First-principles data

At the HSE03 level, tetragonal Hg2 In1 Li1 S2 Se2 (P-4, no. 81) (+1% biaxial strain in the (001) plane) shows a calculated energy gap of 1.3 eV. At the HSE12s level, rhombohedral Ag2 Mn2 O6 Zn1 (R-3, no. 148) shows a calculated energy gap of 2.5 eV. At the vdW-DF2 level, monoclinic C4H4N8O2 (P21/c, no. 14) (+2.4% uniaxial strain along [001], other dimensions held) shows a calculated energy gap of 2.3 eV. At the HLE17 level, rhombohedral Ga1 P5 Sc2 Y2 (R-3m, no. 166) shows a calculated energy gap of 0.0 eV. In experiments on Ar (solid), the band gap is 14.2 eV (direct). At the optB86b-vdW level, hcp argon shows a calculated energy gap of 8.5 eV. At the PBEsol+DMFT level, lithium niobite (LiNbO2) shows a calculated energy gap of 1.9 eV. At the HISS level, NiFe8Pt3 (P2/m) shows a calculated energy gap of 0.0 eV. According to TASK, trigonal Cd2 S2 Sn1 Te1 (P3m1, no. 156) (on the lattice of Pb2SnS2Te) (remark: doubtful: a control may not isolate what it is meant to, or may not be quite as described) has a calculated energy gap of 0.9 eV. According to rev-vdW-DF2, tetragonal Al5 Ni2 Ta1 (I4/mmm, no. 139) (at 6 GPa) has a calculated energy gap of 0.0 eV. According to LC-ωPBE, orthorhombic PF3 (trifluorophosphine) (Ama2, no. 40) (+1.5% biaxial strain in the (100) plane, other dimensions held) has a calculated energy gap of 13.1 eV. At the HSE06+D3 level, orthorhombic Br2 I2 Ti1 (Cmmm, no. 65) (+3.6% shear strain between [001] and [100]) shows a calculated energy gap of 1.3 eV. According to MS2, cubic Fe1 Mn1 Mo1 Zn1 (F-43m, no. 216) (-1.5% biaxial strain in the (001) plane) (remark: doubtful) has a calculated energy gap of 0.0 eV. At the r²SCANh level, BeAg2SnTe4 (Ama2) shows a calculated energy gap of 0.5 eV. Measurements on unstrained La3 Nb1 O7 (phase not stated) find a band gap of 3.9 eV (powder). According to r2SCAN, orthorhombic La3 Nb1 O7 (Cmcm, no. 63) (+2.4% uniaxial strain along [010]) has a calculated energy gap of 3.4 eV. At the HSE06 level, triclinic Cu2 In2 Mg1 S5 (P1, no. 1) (Cm order) shows a calculated energy gap of 1.3 eV. At the r2SCAN level, orthorhombic Ge1 La1 Mn1 (Pmmn, no. 59) (spins parallel) (remark: doubtful: it relaxed to a cell whose proportions differ from the given one's by over 8%) shows a calculated energy gap of 0.0 eV.